First-principles data

Compound & Space group & System & Method & Result \\
\hline
C54 TiGe2 & Fddd & (001)-plane biaxial strain: +0.5% & LDA & DOS within ~0.2 eV of EF 0.342 states/eV per atom; E(ε) − E(0) 0.503 meV per atom; average of the two in-plane principal stresses (tension taken as positive) 1.229 GPa \\
cadmium boride (Cd2B) & P-3m1 & - & PBEsol & E_f 0.27 eV per atom \\
ordered BiSe0.5S0.5 & R3m & - & HSE06 & calculated energy gap 0.00 eV \\
Zr3CoNi2Ga3 intermetallic & P-62m & - & LDA & DOS within ~0.2 eV of EF 0.695 states/eV per atom \\